First-principles data

compound	functional	energy of segregation from the bulk [eV]	shift in the Schottky barrier for electrons [eV]
P for Si in plane 1 (site 5, with 1 Ti and 4 Si as neighbours) at a contact of amorphous Ti0.50Si0.50 on Si, wide sample 6	r²SCAN (VASP, unrelaxed)	-0.4	-0.098
B for Si in plane 3 (site 2, with 4 Si as neighbours) at a contact of amorphous Ti0.50Si0.50 on Si, sample 26	r²SCAN (our DFT code, unrelaxed, k points: 2)	-0.96	0.303